Simulation summary

formula	symmetry	case	method	remark	result
HgCdS2	Pna21	(010) surface, ending in HgCdS2 over HgCdS2	r2SCAN+rVV10	-	outer atoms move out from slab middle (S) 0.12 Å; outer atoms move out from slab middle (Cd) -0.59 Å; outer atoms move out from slab middle (Hg) -0.24 Å
HgSe<sub>2</sub>Zn	Pna2<sub>1</sub>, #33	point defect Cr<sub>Zn</sub>	r2SCAN+rVV10 with HSE06 band edges	-	unpaired electrons (charge +2) 2; unpaired electrons (charge +1) 3; unpaired electrons (charge 0) 4
BiO<sub>2</sub>Y<sub>2</sub>	I4/mmm, #139	neutral point defect V<sub>O</sub>, O-rich growth conditions	r²SCAN	-	formation energy 6.40 eV
L10 CoNi	P4/mmm	(101) surface, ending in CoNi over CoNi	r²SCAN	-	surface energy 2.28 J/m²
alpha-alumina	-	Ga<sub>Al</sub>-Zn<sub>Al</sub>	HSE06	some electrons of Ga_Al–Zn_Al(-3) may be the host's own; some electrons of Ga_Al(-2) may be the host's own	binding energy (positive if they attract) (Ga_Al(-2) + Zn_Al(-1) → Ga_Al–Zn_Al(-3)) -0.72 eV
MgCd4Te5	R3m	interstitial Cd, in the growth that favours it most	r2SCAN+rVV10 with HSE06 band edges	-	formation energy with Fermi level at valence band top (charge +2) -0.63 eV; formation energy with Fermi level at valence band top (charge 0) 2.27 eV
AgAlCd<sub>2</sub>Te<sub>4</sub>	I-42m, #121	point defect Al<sub>Cd</sub>	r2SCAN+rVV10 with HSE06 band edges	-	transition level above valence band (+1/0) 1.81 eV; transition level below conduction band (+1/0) 0.02 eV
Te2SO7	Pmn21	(110) surface, ending in O over 2 O	r2SCAN+rVV10	-	outer atoms move out from slab middle (O) 0.04 Å